DFT results

compound & space group & functional & result \\
\hline
Rb3O4F & I4/mmm & DFT-r2SCAN & formation enthalpy -1.30 eV/atom \\
Heusler TiCo2Al & Fm-3m & PBEsol+DMFT & highest long-lived on-site d-electron moment in the paramagnetic (PM) phase 0.340 μB; instantaneous d-shell moment (maximum over sites) 1.581 μB; mass enhancement factor 1.634 \\